Formula  Symmetry  System  Functional  Remark  Result
SiO2(101) (α-cristobalite, 4.9 NH2/nm²)  -  band of the antisymmetric Si-C stretch of CH3 bonded to Si (mixed with the symmetric Si-N stretch of NH bonded to two Si; the higher in wavenumber of 2 such; one mode per cell) at the reacting site after the step N-H* + SiMe3(NMe2) → N-SiMe3* + HNMe2, simulation cell of 1.6 nm²  rev-vdW-DF2  one of several forms of this termination; the product may have lower forms  average length of the stretching bonds 1.880 Å
monoclinic HfO2  P21/c  Nb on Hf's site next to S on O's site, charge 0, spin 1/2, on the O site with 3 Hf at a mean 2.08 Å, about C1 symmetry, nucleus: O with 2 Hf at 2.07 to 2.08 Å and 1 Nb at 2.09 Å, 2.09 Å from the atom with the most spin  PBEsol on HSE06 geometries  the sign means little, as η is near 1  nuclear quadrupole coupling constant of ¹⁷O 2.00 MHz